the Sc<sub>4</sub>AlInN<sub>6</sub>(010) surface [#12] (film 4.7 angstroms in thickness) was studied in DFT (r2SCAN), where its surface energy σ equals 3.17 J/m^2. The (110) surface of GaSb [P4/mmm] (11.6 Å film) was studied in DFT-PBEsol, where its work function Φ equals 4.44 eV. Experiment gives GaSb (F-43m) a work function of 4.76 eV (single crystal, (110) face, p-type). The (010) surface of ScVSi2 [Pmc21] (10.1 Å film) was studied in DFT-PBEsol, where its N(E) within ~0.2 eV of E<sub>F</sub> equals 0.817 states/eV per atom. A sheet of InGaSe2 was studied in hybrid DFT (HSE06), where its calculated electronic band gap equals 2.65 eV. Within DFT-PBE, Au3Cu3In2Sn [P3m1] is found to have a N(E) within ~0.4 eV of E<sub>F</sub> of 0.362 states/eV per atom. Within DFT (r2SCAN), TiSnGe4O12 [C2, monoclinic] (remark: doubtful) is found to have an average electron effective mass of 0.77 m₀. A freestanding sheet of Sb<sub>2</sub>Se<sub>2</sub>Te [#160] (1L) was studied in PBE+D3(BJ), where its formation energy per atom equals -0.15 eV atom⁻¹. Within r²SCAN+rVV10, the TiNiCuZn(110) surface [#99] (film 6.5 angstroms in thickness) is found to have a N(E) within ~0.2 eV of E<sub>F</sub> of 0.692 states/eV per atom. Within DFT-PBEsol, a (111) slab of Au (thickness of about 12 Å, with substitution of the outermost Au by Cu) is found to have a N(E) within ~0.2 eV of E<sub>F</sub> of 0.328 states/eV per atom. the SnSi<sub>2</sub>(110) surface [#141] (film 7.0 angstroms in thickness) was studied in DFT (LDA), where its work function Φ equals 4.46 eV. The (010) surface of Hf2CN [C2/m] (8.1 Å film) was studied in rev-vdW-DF2, where its work function Φ equals 3.50 eV. Within DFT-PBEsol, a freestanding sheet of FeNiI<sub>2</sub>Br<sub>2</sub> is found to have a cell length a of 3.789 Å, an average nearest-neighbor distance of 2.597 Å, a thickness excluding van der Waals radii of 3.011 Å, an avg. distance from Ni to its 6 NNs of 2.620 Å and an avg. distance from Fe to its 6 NNs of 2.669 Å.